Computed values

monoclinic zirconia, Ir atom occupying a Zr lattice site, charge -2, spin 1/2, about C1 symmetry, nucleus: Zr with 7 O at 2.06 to 2.29 Å and 1 Ir at 2.83 Å, 2.83 Å from the atom with the most spin by r2SCAN on HSE06 geometries (remark: hardly checked against measurements for such a metal; this charge is never the stable one; the isotropic part is numerically unsure by about 3 MHz; the isotropic part lacks core polarization; in a test radical the isotropic part was over 25% off the all-electron value) → isotropic component of the ⁹¹Zr hyperfine tensor 2.44 MHz
HZO (HfZrO<sub>4</sub>) [Pc, no. 7], complex formed by a N atom occupying an O lattice site and a Si atom occupying a Hf lattice site, polar orthorhombic phase, Hf and Zr in alternate (001) planes, charge 0, spin 1/2, on the O site with 2 Hf and 1 Zr at a mean 2.11 Å, about C1 symmetry, nucleus: Zr with 6 O at 2.11 to 2.31 Å and 1 N at 2.32 Å, 2.32 Å from the atom with the most spin by DD-PBE0 on HSE06 geometries (remark: this charge is never the stable one; the isotropic part is numerically unsure by about 3 MHz; the isotropic part lacks core polarization) → isotropic component of the ⁹¹Zr hyperfine tensor 13.2 MHz